Computed values

[HSE12s+SOC] cubic perovskite BaMoO3 (Pm-3m), -3% uniaxial strain along [111] (remark: without LO-TO splitting): ω_max(Γ) = 572 1/cm
[HSE06 hybrid DFT] In4Al3P4Bi3 (R3m): calculated bandgap energy = 0.00 eV
[HSE06+D3] Cu2SnBr6 (R-3), at a pressure of 8 GPa: calculated E_g (direct) = 1.871 eV
[DFT (PBEsol)] HgZn3Te3S (Cm): aggregate shear-wave velocity V_S = 1.822 km/s, Debye characteristic temperature from elastic data = 202.3 K